Computed values

When the (001) surface of YP [Fm-3m] (22.4 Å film) is calculated with PBE+SOC, the work function is 4.13 eV.
We ran SCAN on the (001) surface of rock-salt PbSe [Fm-3m] (12.4 Å film) and found that its ionization potential is 4.73 eV.
We ran PBEsol on tetragonal Cs₄F₂ICl [No. 83] and found that its mean electronic relative permittivity is 2.798, its long-wavelength refractive index (mean over directions) is 1.673 and its birefringence (extraordinary less ordinary index) is 0.056.
When the (001) surface plane of pyrite-type copper diselenide (9.1 Å slab) is calculated with PBEsol, the mean distance to the nearest neighbour is 2.404 Å, the distance between the film's outermost nuclei is 7.530 Å and the shortest distance between two atoms is 2.371 Å.
We ran r2SCAN+rVV10 on trigonal Pt₂STe₃ [No. 156] and found that its density of states within about 0.4 eV of the Fermi level is 0.325 states/eV per atom.
We ran PET-MAD-S 1.6 (machine-learned potential) on orthorhombic PtPdGe₂ [No. 31] (remark: without LO-TO splitting) and found that its highest zone-center phonon is 236 cm-1.
When a scandium-for-titanium substitution in hexagonal TiMoS₂Se₂ [No. 187] (1/4 substitution) is calculated with PBE+D3(BJ), the substitution energy is -0.11 eV.
When monoclinic AgAl₆ [No. 12] is calculated with LDA, the density of states within about 0.4 eV of the Fermi level is 0.381 states/eV per atom.
Measurements on Si (Fd-3m) find a band gap of 1.1 eV (diamond structure, 0 K). We ran HSE06 on Si (elemental silicon) and found that its calculated band gap is 1.16 eV.
We ran BLYP on the (010) surface plane of orthorhombic Pt₃Au₂Ag [No. 38] (6.9 Å slab) (remark: doubtful: it includes the strain energy of another functional's geometry) and found that its surface energy is 0.91 J/m2.
When the (100) surface plane of tetragonal In₄GaSb₅ [No. 119] (7.0 Å slab) is calculated with r2SCAN, the ionization potential is 4.76 eV.
Experimentally, NiSi2 (Fm-3m) has a work function of 5.03 eV. We ran r2SCAN on the (111) surface plane of CaF2-type nickel disilicide (15.7 Å slab) and found that its work function is 4.72 eV.